Simulation summary

## La2PtAs2 [P63/mmc, #194]
DFT-r2SCAN results
lattice parameter a: 4.376 angstrom
lattice parameter c: 15.35 angstrom
crystallographic density D_x: 8.127 g/cm³
nearest-neighbor distance averaged over all atoms: 2.875 angstrom
shortest interatomic contact: 2.526 angstrom

## Al3As2Sb [Pmn21, #31], point defect Zn_Al (next to 4 As), x_Zn = 4.17%
DFT-r2SCAN results
lattice parameter a: 4.111 angstrom
b: 12.43 angstrom
lattice parameter c: 5.839 angstrom
average bond length at the dopant site (4 nearest neighbors): 2.483 angstrom
change in cell volume per atom: -0.238 %

## La3InGe [Fmmm, #69]
DFT-r2SCAN results
lattice parameter a: 7.447 angstrom
b: 9.660 angstrom
lattice parameter c: 16.68 angstrom

## LiTlZnSe2 [C2/m, #12]
DFT-HSE06 results
lattice parameter a: 13.69 angstrom
b: 4.181 angstrom
lattice parameter c: 10.67 angstrom
crystallographic density D_x: 5.865 g/cm³
nearest-neighbor distance averaged over all atoms: 2.635 angstrom
angle between the a and c axes of the conventional cell: 126.3 degrees

## BaMgBiF [P4/nmm, #129], point defect S_F, 1 out of 8
DFT-r2SCAN results
lattice parameter a: 4.679 angstrom
lattice parameter c: 10.27 angstrom
average bond length at the dopant site (4 nearest neighbors): 2.870 angstrom
change in cell volume per atom: 4.331 %

## PdAu4Ag4 [I4/mmm], Pt substituting for Ag, 1 in 12
DFT-r2SCAN results
lattice parameter a: 8.668 angstrom
lattice parameter c: 4.062 angstrom
average bond length at the dopant site (12 nearest neighbors): 2.880 angstrom
change in cell volume per atom: -0.565 %

## SrAgO2 [P4/mmm]
DFT-r2SCAN results
lattice parameter a: 4.199 angstrom
lattice parameter c: 3.360 angstrom

## B11 TiAu, point defect Pb_Ti, 1 out of 16
DFT-r2SCAN results
lattice parameter a: 3.341 angstrom
lattice parameter c: 6.124 angstrom
average bond length at the dopant site (14 nearest neighbors): 3.054 angstrom
change in cell volume per atom: 1.539 %